InGaZnO4 quenched into the amorphous state at 270 K ps⁻¹, Zn atom (neighbours O at 1.94, 2.01 and 2.13 Å; H at 1.66 Å; nearest metal In at 3.02 Å; 1.48 Å from the defect) at an O vacancy holding one H (charge -1; as H on metal; the missing O was bonded to 1 In, 1 Ga and 1 Zn; nearest metals Zn at 1.5 Å, Ga at 2.0 Å, In at 2.8 Å, In at 3.2 Å and Ga at 3.3 Å)
functional: HSE06 on r2SCAN geometries
remark: such values missed their lab check; a learned potential made the glass; it may ionize in a larger cell; metals trap two of the electrons, and in HSE06 such forms are almost never as stable as charge +1
⁶⁷Zn NMR quadrupolar coupling parameter C_Q: 24.7 MHz
EFG asymmetry parameter η: 0.47